First-principles data

SrCa3Mn8O16 (Pm) (ion: Sr, by: vacancy, directions: 1) was studied in a search for hops corrected in HSE06 (with a learned potential, which alone relaxed some or all structures) (remark: here with no correction for the supercell's size), where its HSE06 migration energy for vacancy-mediated Sr diffusion along the most favorable pathway equals 0.45 eV.